Calculated properties

HSE06@PBE predicts that the (100) surface of rutile GeO2 (P42/mnm) (8.9 Å film) has a VBM depth below vacuum of 9.87 eV. r²SCAN+rVV10 gives a nanosheet of indium monoselenide (InSe) (R3m) (3 monolayers) a VBM depth below vacuum of 5.76 eV. DFT (LDA) gives a neutral Zn interstitial in Zn6SSe5 (P3m1) (48-atom cell) a highest spin moment of any atom of 0.012 Bohr magnetons. PET-OMat-S (machine-learned potential) gives TaNbAsP (Imm2) a heat of formation of -0.77 eV atom⁻¹.